Calculated properties

- Ga₂In₂N₅Y (#71): DFT-PBEsol harmonic average of the effective mass of holes over crystal directions 0.507 mₑ
- BGaN₂ (#156): SCAN harmonic average of the effective mass of holes over crystal directions 0.664 mₑ
- Cd2CrAl3O8 (R-3m), on the lattice of Zn2CrAl3O8: DFT-PBEsol (remark: doubtful) harmonic average of the effective mass of holes over crystal directions 6.239 mₑ
- ordered LaYO₂I₁.₅Br₀.₅ (#107): rev-vdW-DF2 (remark: doubtful) harmonic average of the effective mass of holes over crystal directions 0.698 mₑ
- ordered Sc₂S₀.₅Se₁.₅Te (#160): vdW-DF-cx harmonic average of the effective mass of holes over crystal directions 0.410 mₑ
- Y2InGaAl3P7 (Cm): DFT-PBEsol harmonic average of the effective mass of holes over crystal directions 0.966 mₑ
- indium pyrosilicate (#11), +0.75% uniaxial strain along [100]: DFT-r2SCAN (remark: doubtful) harmonic average of the effective mass of holes over crystal directions 3.732 mₑ
- C28H30O2S2 (P-1): DFT (LDA) harmonic average of the effective mass of holes over crystal directions 2.235 mₑ